| crystal | case | theory | remark | formation energy of the added O (relative to O2 at 0 K, uncorrected) [eV] |
|---|---|---|---|---|
| shorted FeCAP made of (001)-oriented Pca21 Hf0.5Zr0.5O2 and W(110) electrodes | 8 cation planes thick, ordered alloy, bcc W strained to fit the film, abrupt single-domain model, polarization counted from cubic fluorite, polarized from bottom to top, with one added O atom in the bottom electrode, one per 79 Å², neutral cell | PBEsol with a finer k-mesh on r²SCAN+rVV10 geometries | not checked against measurements; the added atom left the layer that it was put in | -0.91 |